{"compound": "trigonal Li2TeF6", "space_group": "P-31m", "method": "TASK", "remark": "doubtful", "me* [m0]": 2.04}
{"compound": "monoclinic MgLi2SiSe3S", "space_group": "Cm", "method": "DFT-PBEsol", "remark": "doubtful", "me* [m0]": 0.25}
{"compound": "monoclinic RbTl3La2In2O8", "space_group": "C2/m", "method": "DFT-PBEsol", "me* [m0]": 0.20}
{"compound": "monoclinic BiAsSe2Te", "space_group": "C2/m", "method": "rev-vdW-DF2", "me* [m0]": 0.10}
{"compound": "rhombohedral Cs2K2ZnBiSb", "space_group": "R3m", "method": "DFT (LDA)", "me* [m0]": 0.21}
{"compound": "orthorhombic Cs4F3Br", "space_group": "Pmmm", "method": "DFT-PBEsol", "me* [m0]": 0.41}
{"compound": "triclinic AuSbS2", "space_group": "P-1", "method": "r²SCAN+SOC", "remark": "doubtful", "me* [m0]": 0.39}
{"compound": "orthorhombic MgHg3SeTe3", "space_group": "Pmm2", "method": "HSEsol", "me* [m0]": 0.05}